## VRuCuZn (F-43m)
MACE-MPA-0 (machine-learned potential) results
volume: 13.3 Å³ per atom

## InScTe3 (Cmc2_1)
r2SCAN+D3(BJ) results
lowest optical phonon at the zone centre (negative if imaginary): 32.59 cm⁻¹